Computed values

Within r2SCAN+rVV10, the reaction W-O + HBr → W-Br + H-O of one molecule with one W-O bond in WO3 glass (at one 1.69 Å bond picked as typical, with the attacked W bonded to 5 O, and the leaving O to 1 W, with the molecule beside it, before it reacts) (remark: a learned potential made the glass; its cells are open ones, with large voids) is found to have a r(W_attacked–O_leaving) of 1.70 Å, an internuclear distance r between the attacked tungsten and the bromine of the attacking molecule of 4.72 Å, a distance between the attacking molecule's bromine and the transferring hydrogen of 1.43 Å and a r(leaving O···transferred H) of 2.01 Å.